DFT results

Task: estimate the r2SCAN result for tin at the coincidence-lattice interface between the (001) faces of Mo and TiN (most energetically favourable site, 1 impurity atom per 0.79 nm², cell matching 8:9, misorientation 45°, strain on TiN -0.7%/-0.7%) (remark: an idealized interface, with no sites tried inside the TiN).
Answer: distance from the Sn solute to the nearest Mo atom 2.75 Å, distance from the Sn solute to the nearest Ti atom 2.79 Å, distance from the Sn solute to the nearest N atom 3.36 Å, Q_Bader(Sn solute) -0.51 e and Voronoi volume of the Sn solute 17.4 Å3